crystal  symmetry  system  theory  remark  result
F-terminated α-cristobalite SiO2(101) (4.9 F nm⁻²)  -  etch step (*O)2SiF2 + CHF3(g) → (*O)SiF3 + *OCHF2 (CHF3 breaking the Si-O back bond; once the site has reacted with 1 HF), 1.63 nm² cell  r²SCAN+rVV10  so low a frequency is only rough  lower-bound value of the transition structure's imaginary frequency 156 cm^-1
a-InGaZnO4  -  Zn atom (bonded to 4 O; 3.99 Å from the defect) at an O vacancy (charge +2; the missing O was bonded to 2 Ga and 1 Zn; nearest metals Zn at 1.6 Å, Ga at 2.3 Å, Ga at 2.3 Å, Ga at 2.6 Å and Ga at 3.2 Å)  r²SCAN  not checked against measurements; a learned potential made the glass; without the cell's charged background, about 0.2 eV higher per unit of positive charge; with the core hole its sign may differ  initial-state Zn 1s core-level shift (CLS) from the mean Zn binding energy in the defect-free film 0.45 eV; Zn 1s binding energy shift in the initial-state approximation, relative to the same atom without the defect 0.00 eV
gaseous Si(NMe2)2(OH)  -  name: bis(dimethylamido)(hydroxo)silicon  ωB97X-D3(BJ)  -  highest Hirshfeld spin population ρ_spin on a single NMe₂ ligand 0.13; Hirshfeld spin on the coordinated OH group 0.10
β-Ga2O3  C2/m, no. 12  Li_{Ga}–H_{i} complex, charge -1, at a 4-fold site of Ga, Cs symmetry, atom: the defect's H, with 1 O as neighbours  r²SCAN  -  H...O separation to the closest acceptor toward which the O-H bond is directed 2.24 angstrom; oxygen–oxygen distance from the donor to the closest acceptor that its O–H bond points towards 3.04 angstrom; angle at H between the donor O and the nearest acceptor (O) that the O-H group faces 140 degrees
NbH2⁻ + O dissociation channel of electron attachment to an isolated Nb(O)H2 molecule  -  -  ωB97M-V//ωB97X-D3(BJ)  not checked against measurements  minimum energy thermochemically required for the reaction at 0 K 6.71 eV
one Pd atom on free-standing graphene with a divacancy  -  -  r²SCAN+rVV10  not checked against measurements; leaving the opening costs more  through-sheet diffusion barrier from where the atom lands 0.13 eV
Gd,Sc-codoped polar orthorhombic (Pca2_1) HfO2 with Gd on 6.25% and Sc on 6.25% of the cation sites and compensating vacancies on 3.12% of the O sites  -  stress-free, one quasi-random Hf28Gd2Sc2O62 cell, uniform polarization reversal with oxygen crossing the cation planes, through Pbcm  HSE06 on r²SCAN+rVV10 geometries  not checked against measurements  polarization reversal barrier 186.9 meV per formula unit
isolated neutral Al–Bi diatomic system  -  lowest electronic state found, relative to the separate atoms  scalar-relativistic Hartree-Fock  not checked against measurements  interatomic potential at 0.6 Å 922.2 eV; interatomic potential at 0.7 Å 562.7 eV; interatomic potential at 0.8 Å 351.5 eV; interatomic potential at 0.9 Å 220.1 eV
gas-phase reaction e + C6F14 → CF3CFCF2CF2CF2CF3⁺ + F + 2e with rearrangement of the fragment ion  -  parent molecule: perfluorohexane  B2GP-PLYP-D3(BJ)//ωB97X-D3(BJ)  this method's mean absolute error is over its lab check's limit  minimum energy thermochemically required for the reaction at 0 K 14.24 eV
clean NiSi(010) surface (indexed in Pnma with b as the shortest axis)  -  surface Si atom (bonded to 4 Ni and Si, and to Cl of the adsorbate; level with the adsorbate-free surface's top heavy atom) beside intact adsorbed AlMe2Cl, coverage 0.89 per nm²  r²SCAN ΔSCF on r²SCAN+rVV10 geometries  its lab check passed, but had no case like this; the thin slab distorts; the surface is metastable, as it has a lower form; at best metastable, as a reacted form is lower  Fermi-referenced Si 2p3/2 XPS binding energy calibrated to a single measured peak 100.22 eV; Si 2p3/2 binding energy shift relative to the substrate peak 0.65 eV; initial-state component of the Si 2p3/2 binding energy shift with respect to the substrate line 0.58 eV; final-state component of the Si 2p3/2 CLS (referenced to the substrate line) 0.07 eV
slab of Si(111) whose top-layer atoms are each capped with one H  -  etch step (*Si)SiH2(OH) + H(g) → *Si• + SiH3(OH)(g) (H• breaking the last Si-Si back bond), 1.15 nm² cell  r²SCAN+rVV10  -  post-reaction outward dipole of the simulation cell minus that of the pre-reaction surface (any gas-phase product excluded) 0.11 e Å
Ce-doped tetragonal ZrO2 (P42/nmc) with 12.5% of the cation sites substituted  -  clamped to the polar phase's (001) plane at +2% biaxial strain, in its own lowest orientation, one quasi-random Zr28Ce4O64 cell  r²SCAN  not checked against measurements; the tetragonal cell is distorted, and is tetragonal only on average  shortest pseudocubic lattice parameter 5.190 angstrom; b_pc (a_pc ≤ b_pc ≤ c_pc) 5.226 angstrom; longest cell edge in the pseudocubic setting 5.429 angstrom
wurtzite AlN  -  O_{i}, charge -2, atom: N with 4 Al at 1.82 to 1.96 Å, 2.4 Å from the defect  HSE06 ΔSCF on r²SCAN geometries  such values missed their lab check  N 1s binding energy shift with respect to the pristine bulk -1.71 eV
amorphous Zn2SiO4  -  reaction Zn-O + H2O → Zn-OH + H-O of one molecule with one Zn-O bond, at one 1.9 Å bond picked as typical, with the attacked Zn bonded to 4 O, and the leaving O to 1 Si and 2 Zn at angles of 113° and 119° to the bond  r²SCAN+rVV10  a learned potential made the glass; other bonds change too; includes a lasting rearrangement of the glass  zero-point shift in the energy of the molecular precursor state at the bond (free gas and empty glass as reference) 0.12 eV
bare Mo(110)  -  C atom (bonded to 3 C and Ru; one of 2 alike) of intact adsorbed Ru(EtCp)2, coverage 0.89 per nm²  r²SCAN on r²SCAN+rVV10 geometries  partly dissociated, with a bond stretched by over 18%  Bader atomic charge q(C) in the electronic ground state -0.10 e; Bader charge on core-ionised C, counting the hole's positive charge -1.14 e; extra electrons in the adsorbate's Bader volumes with the core hole relative to the ground state (overestimate of charge transfer) 0.87
alpha-Si3N4  P31c  interstitial Ti  r²SCAN with HSE06 band edges  a lower state may be missing; such peaks were too low in GaN  free-to-bound emission peak (radiative hole capture, initial q = +1) 3.05 eV
ring cleavage of surface-bound cyclo[CCCH(O)CHCH] to give the open-chain species CCHCHCH(C)O* on Ru(10-11)  -  -  rev-vdW-DF2  not checked against measurements  reaction energy with each species adsorbed separately -0.76 eV
amorphous 3:1:2 indium-gallium-zinc oxide  -  O atom (bonded to 3 In and 1 Ga; to 1 In, 1 Ga and 1 Zn without the defect; 3.98 Å from the defect) at interstitial H (charge -1; as H on metal; nearest metals Zn at 1.7 Å, In at 1.9 Å, Ga at 2.4 Å, Zn at 3.2 Å and In at 3.3 Å)  r²SCAN  not checked against measurements; a learned potential made the glass; usually not the lowest form at this charge; without the cell's charged background, about 0.2 eV higher per unit of positive charge; with the core hole its sign may differ  initial-state O 1s core-level shift (CLS) from the mean O binding energy in the defect-free film 0.09 eV; O 1s binding energy shift in the initial-state approximation, relative to the same atom without the defect 0.01 eV
a-HfO2 slab with 6.7 surface OH per nm²  -  reaction O-H* + Hf(NMe2)4 → O-Hf(NMe2)3* + HNMe2 (Hf(NMe2)4 = tetrakis(dimethylamido)hafnium) at a full inhibitor layer of hexanethiol (bound by HexSH + OH* → C6H13S* + H2O; 4.2 per nm²), 1.19 nm² cell, gas at 10 Pa  transition-state theory on r²SCAN+rVV10  not checked against measurements; a higher saddle may lie on the way; from a constrained structure, not a true saddle; one patch of a glass that a learned potential made; the top may be a constrained point on the way into the layer; with estimated vibrations  base-10 logarithm of the Arrhenius A factor for reaction from the adsorbed precursor state in s⁻¹ at 250 °C 7.2; log10 of the first-order rate constant for reaction of the adsorbed species, in s⁻¹, at 250 °C -19.3
process e⁻ + ZnCl(OAc) → ZnCl⁻ + OAc (DEA, gas phase)  -  -  ωB97M-V//ωB97X-D3(BJ)  not checked against measurements  minimum energy thermochemically required for the reaction at 0 K 2.27 eV
iPr-amd adsorbed on Co/Si-terminated CoSi(100)  -  iPr-amd: N,N'-diisopropylacetamidinate  r²SCAN+rVV10//rev-vdW-DF2  the same calculation in rev-vdW-DF2 missed its lab check; the slab's lower magnetic state isn't used  formation energy relative to CH4(g), NH3(g) and H2(g) 5.39 eV
gaseous Nb(vinyl)F4  -  name: tetrafluoro(vinyl)niobium  binary-encounter-Bethe (BEB) theory on Hartree-Fock orbitals with an ωB97M-V threshold  not checked against measurements; Hartree-Fock's electronic state may differ from DFT's  Maxwellian electron-impact ionization rate coefficient at T_e = 2 eV 8.9e-17 m³/s; Maxwellian electron-impact ionization rate coefficient at T_e = 3 eV 9.1e-16 m³/s; Maxwellian electron-impact ionization rate coefficient at T_e = 5 eV 7.7e-15 m³/s; Maxwellian electron-impact ionization rate coefficient at T_e = 10 eV 5.2e-14 m³/s
AlI3 adsorbed on bare Cu(111)  -  coverage 1.14 per nm², intact  r²SCAN+rVV10  partly dissociated, with a bond stretched by over 18%  deformation energy of the surface 0.05 eV; deformation energy of the adsorbate 2.29 eV; interaction energy of adsorbate and substrate frozen in their adsorbed geometries -5.13 eV; adsorption energy contribution from nonlocal vdW correlation -0.73 eV; ΔZPE of adsorption 0.00 eV; ω_max of the adsorbate (harmonic) 407 cm^-1
second intermediate in the aqueous cleavage of the Si-O bond of Si(OH)2-O in the ring Si(OH)2O(SiH2O) (a cluster model of strained SiO2) by H3PO4  -  3 further explicit waters, etchant at 1 mol/L, associative path; at this point: adduct  ωB97M-V/SMD//B3LYP-D4  -  Wiberg bond order (WBO) of the silicon–oxygen bond to the leaving group 0.69; IAO-derived charge of the silicon center 1.88 e; IAO charge on the leaving O -1.04 e
the aqueous cleavage of the Si-O bond of Si(OH)3-OSiH3 (a cluster model of SiO2) by HF with H3PO4  -  3 further explicit waters, etchant at 1 mol/L, its parts already together, associative path  LC-ωPBE-D3(BJ)/SMD//B3LYP-D4  this method missed its lab check  Gibbs free energy of association of the separated reactants into the reactant complex at 25 °C 14.7 kJ/mol; Gibbs energy of activation Δ‡G for TS1 measured from the isolated reactants (formation of the Si-F bond, 25 °C) 52.8 kJ/mol; Gibbs free energy of the first intermediate (adduct) relative to the separated reactants at 25 °C 32.2 kJ/mol; relative free energy at 25 °C of the adduct formed as the second intermediate, with the sum of the isolated reactants set to zero 44.0 kJ/mol; Gibbs free energy of the product complex relative to the separated reactants at 25 °C 25.3 kJ/mol
c-In2O3  -  Ga_{In}, S6-symmetric In site, charge +2  GGA-PBEsol  rough, as an atom is too loosely held to be harmonic  on-site force constant of Ga along the softest direction 6.6 eV/Å²; on-site force constant of Ga along the intermediate principal axis 21.3 eV/Å²; on-site IFC of Ga (stiffest axis) 22.4 eV/Å²
H-passivated Si(100)-2×1 surface (one H per dimer atom) relative to amorphous SiO2 with 4.1 OH groups per nm²  -  initial uptake of HfCl4 after the inhibitor butylphosphonic acid (100 Pa; a layer with a one-molecule gap in each cell wherever it stays), precursor at 10 Pa  transition-state theory on rev-vdW-DF2//r²SCAN+rVV10 (no better than guessing on published processes)  this method missed its lab check on sticking probabilities; first steps on ideal surfaces, not a film's selectivity; one patch of a glass that a learned potential made; the limits are for a further step that takes 1 s or no time; the slab has a lower form; this approach missed its lab check on selectivity; uptake on SiO2 may be too high  log10(uptake rate on H-terminated Si / uptake rate on SiO2) at 150 °C (lower bound) -19.8; log10(uptake rate on H-terminated Si / uptake rate on SiO2) at 250 °C (lower bound) -16.8; log10(uptake rate on H-terminated Si / uptake rate on SiO2) at 350 °C (lower bound) -14.8; log10 uptake rate ratio (H-terminated Si/SiO2, 150 °C, upper bound) -13.5; log10 uptake rate ratio (H-terminated Si/SiO2, 250 °C, upper bound) -11.7; log10 uptake rate ratio (H-terminated Si/SiO2, 350 °C, upper bound) -10.5
antipolar orthorhombic (Pbca) Hf0.5Zr0.5O2 with Ti on 6.25% of the cation sites  -  clamped to the polar phase's (111) plane at +1% biaxial strain, in its own lowest orientation, one quasi-random Hf15Zr15Ti2O64 cell  DFT-LDA  not checked against measurements  shortest pseudocubic lattice parameter 4.978 angstrom; b_pc (a_pc ≤ b_pc ≤ c_pc) 5.020 angstrom; longest cell edge in the pseudocubic setting 5.202 angstrom
intermetallic AuIn2  Fm-3m, no. 225  (110) top surface, current along [1-10], single crystal with fully diffuse surfaces  r²SCAN + a Boltzmann size-effect model  not checked against measurements; its bulk resistivity comes from a calculation that missed its lab check  295 K resistivity of a 5 nm-thick film 17.3 μΩ-cm; 295 K resistivity of a 10 nm-thick film 12.8 μΩ-cm; 295 K resistivity of a 20 nm-thick film 10.3 μΩ-cm
aqueous oxidation of the Si-H bond of Si(SiH3)(NH2)(OH)-H (a cluster model of silicon with nitrogen) by HO2⁻  -  3 further explicit waters, etchant at 1 mol/L, multistep oxidation  PBE0-D3(BJ)/SMD//B3LYP-D4  this method missed its lab check; the change with temperature is unreliable; probably overstates the barrier, as another protonated group would leave first  decadic logarithm of the Eyring–Polanyi rate per bond in s⁻¹ at 80 °C with etchant at 1 mol dm⁻³ 6.1
gas-phase reaction SnMe3(OMe) → SnMe3 + OMe  -  -  PBE0-D3(BJ)  not checked against measurements  enthalpy of bond dissociation at 298 K 321.1 kJ/mol; reaction entropy at a temperature of 298 K and a pressure of 1 bar 157 J/(mol K)
SnH2Cl2 → SnHCl2 + H (gas phase)  -  -  CCSD(T)//ωB97X-D3(BJ)  not checked against measurements  BDE at 0 K 3.08 eV